First-principles data

crystal & space group & functional & remark & highest-frequency Γ mode without LO–TO splitting [cm^-1] \\
\hline
ordered Hg$_{0.75}$Zn$_{0.25}$Te & P$\bar{4}$m2 & r2SCAN & without LO-TO splitting & 170 \\